Computed values

Task: estimate the mBJ result for tetragonal ZrSiO4 (I41/a) (cell parameters taken from ZrGeO4).
Answer: calculated smallest direct gap 4.908 eV

Q: What does r²SCAN+D3(BJ) give for monoclinic H4SnP2F2 (C2/m) ((001) biaxial strain, ε = -3%)?
A: The calculated band gap is 1.82 eV.

Task: estimate the SevenNet-l3i5 (machine-learned potential) result for MnPtNi4 (Cmmm).
Answer: bulk modulus 169 GPa

Q: What does PBEsol give for trigonal Sn2ZrBa3O9 (P-3m1) (remark: doubtful)?
A: The hole mass (harmonic mean over directions) is 1.112 m_e.